{"formula": "NbV2Sn", "sg": "P4/mmm, no. 123", "xc": "DFT-r2SCAN", "states at Fermi level with spin-orbit coupling [per eV per atom]": 0.77}
{"formula": "BeAlF5", "sg": "C2/c", "xc": "DFT-r2SCAN", "field gradient Vzz (Be) [×10²¹ V/m²]": 0.074, "field gradient's asymmetry (Be)": 0.92, "quadrupole coupling size (Be) [MHz]": 0.095, "highest NQR line (Be) [MHz]": 0.054, "field gradient Vzz (Al) [×10²¹ V/m²]": 0.39, "field gradient's asymmetry (Al)": 0.42}
{"formula": "K3PO3S", "sg": "P21/m, no. 11", "xc": "DFT-r2SCAN", "mean electron effective mass [electron masses]": 0.45}
{"formula": "V4MoRu", "sg": "P4/mmm", "xc": "DFT-r2SCAN", "absorption of a small sphere in water (400 to 700 nm) [μm²/μm³]": 8.4, "absorption of a small sphere in water (700 to 1350 nm) [μm²/μm³]": 3.7}